Computed values

HSE06 ΔSCF on r2SCAN+rVV10 geometries run on wurtzite ZnO(10-10) bearing 11.9 F per nm² after fluorination, surface Zn atom (bonded to 2 F and O, and to Cl of the adsorbate; 1.2 Å below the adsorbate-free surface's top heavy atom) beside reacted TaCl5 (split into Cl4Ta (on F, O and Zn) and Cl (on Zn)), adsorbed at an areal density of 0.75/nm² (remark: its lab check passed, but had no case like this; the surface is metastable, as it has a lower form; its calibration, in a metal, may not carry over; other products may be lower) finished: BE(Zn 2p3/2) relative to E_vac of the surface prior to adsorption (single-line experimental calibration) = 1028.66 eV